Simulation summary

We ran PET-OMat-S (machine-learned potential) on rhombohedral Ag2Cu7 in R-3, no. 148 and found that its bulk modulus K is 125 GPa.